Computed values

Compound & Space group & Functional & Polycrystalline longitudinal sound velocity [km/s] & Transverse elastic wave velocity in the polycrystal [km/s] & Elastic Debye temperature θ$_D$ [K] \\
\hline
Ru$_2$AlGa & P4/mmm & DFT (r2SCAN) & 6.369 & 3.478 & 486.6 \\
TaNbAu$_3$ & Cmcm & DFT (PBEsol) & 4.059 & 1.898 & 247.3 \\
AgPdP & F$\bar{4}$3m & MACE-MPA-0 (machine-learned potential) & 3.993 & 1.653 & 215.8 \\
Pt7Pd & Fm-3m & DFT (PBEsol) & 4.276 & 1.862 & 254.1 \\
LaEuPo2 & P4/mmm & DFT (r2SCAN) & 3.029 & 1.703 & 169.2 \\
CaMgCdSb$_2$ & Cm & DFT (PBEsol) & 3.943 & 2.253 & 246.1 \\
GaB3N4 & P-43m & PET-OMAD-S (machine-learned potential) & 11.52 & 7.035 & 1202 \\
HfRu2Ge & Fm-3m & PET-OMAD-S (machine-learned potential) & 5.401 & 2.957 & 400.0 \\
Zr2RuPd & Fm-3m & PET-OMAD-S (machine-learned potential) & 4.663 & 1.790 & 232.8 \\